| Compound | Case | Method | Remark | Result |
|---|---|---|---|---|
| Si(100)-(2×1), with one H on each dimer atom | reaction Si-H* + MoCl5 → Si-Cl* + MoHCl4 (ligand's swap with surface hydrogen), 1.18 nm² cell | transition-state theory on HSE06-D3(BJ)//r²SCAN+rVV10 | not checked against measurements | decadic logarithm of the rate per available site in 1/s, from the gas phase over the barrier, at 1 Torr and 200 °C 2.6; decadic logarithm of the rate per available site in 1/s, from the gas phase over the barrier, at 1 Torr and 300 °C 2.2; decadic logarithm of the rate per available site in 1/s, from the gas phase over the barrier, at 1 Torr and 400 °C 1.9; log10 of the surface reaction rate constant in s⁻¹, starting from the adsorbed state, at 100 °C 2.8; log10 of the surface reaction rate constant in s⁻¹, starting from the adsorbed state, at 200 °C 4.8; log10 of the surface reaction rate constant in s⁻¹, starting from the adsorbed state, at 300 °C 6.1 |
| α-cristobalite SiO2(101) slab terminated by 4.9 single Si–OH groups per nm² of surface | etch step (*O)2SiF2 + CH3F(g) → (*O)SiF3 + *OCH3 (CH3F breaking the Si-O back bond; once the site has reacted with 1 HF), 1.63 nm² cell | transition-state theory on HSE06-D3(BJ)//r²SCAN+rVV10 | r2SCAN+rVV10 missed its lab check on barriers | log base 10 of the number of barrier crossings per second per open site from the gas at 25 °C and 1 Torr -39.0; log base 10 of the number of barrier crossings per second per open site from the gas at 250 °C and 1 Torr -21.4; log base 10 of the number of barrier crossings per second per open site from the gas at 600 °C and 1 Torr -11.9; log10 k (k in s⁻¹, reaction from the adsorbed state, 25 °C) -35.4; log10 k (k in s⁻¹, reaction from the adsorbed state, 250 °C) -15.3; log10 k (k in s⁻¹, reaction from the adsorbed state, 600 °C) -4.6 |
| β-Si3N4(0001) with 6.0 NH2 and 6.0 NH per nm² | etch step (*N)2(*NH)Si(OCH3) + HF(g) → (*N)2SiF(OCH3)···*NH2 (HF adding across the Si-N back bond (to *NH)), 1.50 nm² cell | transition-state theory on HSE06-D3(BJ)//r²SCAN+rVV10 with a CCSD(T) cluster correction | r2SCAN+rVV10 missed its lab check on barriers | log base 10 of the number of barrier crossings per second per open site from the gas at 250 °C and 1 Torr -7.0; log base 10 of the number of barrier crossings per second per open site from the gas at 600 °C and 1 Torr -3.3; log10 k (k in s⁻¹, reaction from the adsorbed state, 25 °C) -15.3; log10 k (k in s⁻¹, reaction from the adsorbed state, 250 °C) -3.4; log10 k (k in s⁻¹, reaction from the adsorbed state, 600 °C) 2.9 |
| H-terminated Si(001)-(2×1) except at the reaction site | reaction Ge2H6(g) → GeH3* + GeH3* (dissociative adsorption) at neighbouring atoms of two dimers in one row (bare Ge and bare Ge), 2.36 nm² cell | transition-state theory on rev-vdW-DF2//r²SCAN+rVV10 | r2SCAN+rVV10 missed its lab check on barriers | decadic logarithm of the rate per available site in 1/s, from the gas phase over the barrier, at 1 Torr and 400 °C 1.3; decadic logarithm of the rate per available site in 1/s, from the gas phase over the barrier, at 1 Torr and 600 °C 1.4; decadic logarithm of the rate per available site in 1/s, from the gas phase over the barrier, at 1 Torr and 800 °C 1.4; decadic logarithm of the rate per available site in 1/s, from the gas phase over the barrier, at 1 Torr and 1000 °C 1.5; log10 of the surface reaction rate constant in s⁻¹, starting from the adsorbed state, at 400 °C 8.0; log10 of the surface reaction rate constant in s⁻¹, starting from the adsorbed state, at 600 °C 8.9 |